DFT results

## the third intermediate in the aqueous cleavage of the Si-Ge bond of Si(GeH3)2(OH)-GeH3 (a cluster model of SiGe) by water, 3 further explicit waters, in pure water, associative path; at this point: with the bond broken and a new group on the center
ωB97M-V/SMD//B3LYP-D4 results
intrinsic atomic orbital partial charge on the central silicon atom: 1.13 e
intrinsic atomic orbital (IAO) charge of the departing germanium: -0.29 e

## a-InGaZnO4 cooled at a rate of 3 × 10¹² K/s, In atom (bonded to 6 O; to 5 O without the defect; 2.88 Å from the defect) at interstitial H (charge -1; as a hydroxyl; nearest metals Ga at 2.4 Å, Zn at 2.6 Å, Ga at 2.6 Å, In at 2.7 Å and In at 2.9 Å)
HSE06 on r²SCAN geometries results
remark: such values missed their lab check, which had only other elements; a learned potential made the glass; metals trap two of the electrons, and in HSE06 such forms are almost never as stable as charge +1; includes a lasting rearrangement of the glass; the sign means little, as η is near 1
¹¹⁵In quadrupolar coupling constant C_Q: 87 MHz

## Ti_Al substitution at the (101)[010] STGB in θ-CuAl2, 4.34 solute atoms per nm²
r²SCAN + Landauer transport results
remark: this method missed its lab check on pure metals' clean boundaries; a lower structure of the clean boundary exists; may not be converged
impurity-induced excess boundary resistance (resistance × area): 0.657 fΩ m²
specific resistance: 1.33 fΩ m²
mean probability of electron backscattering at the interface: 56.5 %
conductance per area from the Landauer formula: 0.4259 ×10¹⁵ S/m²

## SiO2(101) surface in the α-cristobalite phase with a silanol number of 4.9 OH/nm² (single silanols), etch step (*O)2(*S)SiF + HF(g) → (*O)2SiF2 + *SH (HF breaking the Si-S back bond; S in place of one of the site's O neighbours), 1.63 nm² cell
transition-state theory on rev-vdW-DF2//r²SCAN+rVV10 results
remark: r2SCAN+rVV10 missed its lab check on barriers; a higher saddle may lie on the way
base-10 logarithm of the reaction rate in s⁻¹ per unoccupied site, starting from the gaseous reactant at 1 Torr and 250 °C: -5.7
base-10 logarithm of the reaction rate in s⁻¹ per unoccupied site, starting from the gaseous reactant at 1 Torr and 600 °C: -2.4
log10 k (k in s⁻¹, reaction from the adsorbed state, 25 °C): -12.0
log10 k (k in s⁻¹, reaction from the adsorbed state, 250 °C): -1.5
log10 k (k in s⁻¹, reaction from the adsorbed state, 600 °C): 4.2

## hydrogenated amorphous silicon carbonitride (a-SiCN:H, 39 at.% H, Si36N22C28H54 cell), reaction Si-H + H2 → Si-H + H2 of one molecule with one Si-H bond, lowest found in a search over such bonds
PBE0-D3(BJ) on r²SCAN+rVV10 geometries results
remark: the same calculation in r2SCAN+rVV10 missed its lab check on reaction energies; the glass is a bond-switching model; an exchange, so it measures only a rearrangement of the glass
reaction energy ΔE (from the isolated molecule and bare glass, byproduct released as gas, negative if favorable): -0.38 eV

## gas-phase dissociative electron attachment e⁻ + dmbd → CH3C(CH2)CCH2⁻ + CH3, parent molecule: 2,3-dimethyl-1,3-butadiene
B2GP-PLYP-D3(BJ)//ωB97X-D3(BJ) results
remark: not checked against measurements
thermodynamic energy threshold E_thr at 0 K: 3.04 eV

## fcc Cu(110) capped with a thin melt-quenched SiC layer, layer of 44 atoms per nm², mean of 2 samples, 108 Å² surface cell
LAK + Boltzmann transport results
remark: the same calculation in r2SCAN missed its lab check; a learned potential made the layer
fraction of drift momentum lost in surface scattering, 1 - p (0 if specular): 0.978
direction-averaged (ρ − ρ_bulk)·d per surface of a thick film: 12.89 μΩ cm nm
resistivity size-effect coefficient per surface, Δρ × t, thick-film limit, transport along [1-10]: 13.41 μΩ cm nm
resistivity size-effect coefficient per surface, Δρ × t, thick-film limit, transport along [001]: 12.36 μΩ cm nm

## ceria (CeO2) in Fm-3m, interstitial Ta
DFT (r2SCAN) results
remark: the spin is unsure; a lower state may be missing
number of unpaired spins in charge state +5: 0.0
number of unpaired spins in charge state +3: 2